DFT results

crystal & symmetry & case & theory & work function [eV] \\
\hline
HfZrCu & C2/m & (010) surface & DFT-r2SCAN & 3.5 \\